Computed values

Substitutional N on the O site in hexagonal BiTa7O19 [P-6c2] (Wyckoff position 12l (0.1, 0.38, 0.06)) was studied in r2SCAN with HSE06 band edges (remark: further charges may be stable), where its transition level above valence band (+3/+2) equals 1.20 eV, its transition level below conduction band (+3/+2) equals 3.22 eV, its transition level above valence band (+2/-1) equals 1.62 eV and its transition level below conduction band (+2/-1) equals 2.79 eV.
Within DFT (r2SCAN), a (100)-oriented triclinic Cu2InAlSeS3 surface [P1] (outermost layer Cu, subsurface S, from the bulk band edges) is found to have an ionization energy of 5.36 eV.
Li in an interstitial position in tetragonal TbPO4 [I41/amd] (growth conditions most conducive to defect formation) was studied in r2SCAN with HSE06 band edges (remark: further charges may be stable), where its formation energy with Fermi level at valence band top (charge +1) equals -3.28 eV.
Within DFT (r2SCAN), a (001)-oriented tetragonal Mg3ZnIn2 surface [P4/mmm] (outermost layer a half layer of Mg, subsurface In) is found to have a surface energy of 0.77 J/m2.